Simulation summary

the aqueous conversion of [Hf(NH2O)(OH)3(H2O)2] (distorted pentagonal bipyramidal, singlet, ligand bound by 1 O on N and 1 amine N) to [Hf(NH2O)(OH)3(H2O)] (trigonal prismatic, singlet, ligand bound by 1 O on N and 1 amine N), balanced by liquid water; ligand, in any protonation state: hydroxylamine | r²SCAN-D4/SMD//B3LYP-D4 with no outer waters (remark: not checked against measurements) | standard Gibbs energy change at 25 °C: 8.0 kJ/mol
(2×1)-reconstructed Si(001) with all other surface sites left bare, band of the Ge-Si stretch of SiH bonded to Ge and two Si (mixed with the motion of the slab's own bonds; one mode per cell) at the reacting site after the step SiH2* → SiH* + H* (bridging neighbouring atoms of two dimers in one row (Si and Ge)), supercell cross-section 2.4 nm² | r²SCAN+rVV10 (remark: the product may have lower forms; less sure, as it couples to atoms that were held) | harmonic frequency: 309 cm^-1 | harmonic freq. (deuterated, H → D): 300 cm^-1